Formula & Symmetry & System & Method & Cell volume per atom [Å³/atom] \\
\hline
Fe$_{5}$Co & Amm2, No. 38 & uniaxial strain ε = +1.6% along [100] & MEAM (force field) & 11.7 \\